r²SCAN run on Ru (space group Fm-3m, #225), under a constant hydrostatic pressure of 4 GPa finished: a = 3.770 Å
r2SCAN-D4/SMD//B3LYP-D4 with no outer waters run on the aqueous equilibrium [Pt(OH)4(H2O)2] + C2H5NO2 ⇌ [Pt(C2H4NO2)(OH)3(H2O)] + 2 H2O, ligand, in any protonation state: glycinate (remark: not checked against measurements, and ωB97M-V/SMD's mean absolute error on binding constants is 9.3 log units) finished: common logarithm of the reaction equilibrium constant at 25 °C = 16.2
DLPNO-CCSD(T)/CBS//B3LYP-D4 plus ωB97M-V/SMD solvation run on F⁻-induced cleavage of the Si-C bond of SiF3-CH2F in water (cluster model of an as-deposited or plasma-treated low-k film), 3 further explicit waters, etchant at 1 mol/L, associative path (remark: this method missed its lab check; the change with temperature is unreliable) finished: log₁₀(k_TST/s⁻¹) per bond (80 °C, [etchant] = 1 M) = -6.4
r2SCAN ΔSCF on r2SCAN+rVV10 geometries run on clean (10-10) surface of wurtzite ZnO, C atom (in C4H12NSi; bonded to 3 H and C; one of 2 alike) of the adsorbed product of the step SiH2(NEt2)2 → SiH2(NEt2)* + NEt2*, coverage 0.75 per nm² (remark: not checked against measurements; the product may have lower forms) finished: C 1s BE shift relative to C bonded to 3 H and C in isolated gas-phase BDEAS = 0.15 eV, initial-state part of the C 1s shift (relative to C bonded to 3 H and C in gaseous SiH2(NEt2)2) = 1.20 eV, final-state (screening) part of the C 1s shift (relative to C bonded to 3 H and C in gaseous SiH2(NEt2)2) = -1.05 eV